{"compound": "silica", "space_group": "P1", "method": "PBE", "computed widest gap near the Fermi level [eV]": 5.729, "computed gap between filled and empty levels [eV]": 5.729, "measured": "SiO2 (phase not stated): band gap 9.0 eV (indirect)"}